First-principles data

Crystal & Space group & Case & Theory & Work function [eV] \\
\hline
SmCrGe$_{3}$(10$\bar{1}$1) slab & P6$_{3}$/mmc, hexagonal & outermost layer Ge, subsurface Sm & r2SCAN & 3.81 \\